First-principles data

| Crystal | System | Method | Remark | ¹⁷O QCC (C_Q) [MHz] |
|---|---|---|---|---|
| a-InGaZnO₄ (low density, 5.24 g/cc) | O atom (bonded to 1 In and 3 Zn; 3.75 Å from the defect) at an O vacancy (charge +2; the missing O was bonded to 1 In, 1 Ga and 1 Zn; nearest metals In at 2.6 Å, Zn at 2.9 Å and Zn at 3.4 Å) | HSE06 on r2SCAN geometries | such values missed their lab check; a learned potential made the glass; includes a lasting rearrangement of the glass | 2.10 |